At the r2SCAN+U+rVV10 fit to orders, Monte Carlo level, Co2CrBr6 [Pnnm] (transition: Néel) shows a Néel temperature TN from a fit to the energies of magnetic orderings of 103 K.